Simulation summary

Crystal, Space group, System, Functional, Work function [eV]
Fe4CoSi, "P4/mmm, #123", (001) surface plane, DFT-r2SCAN, 4.75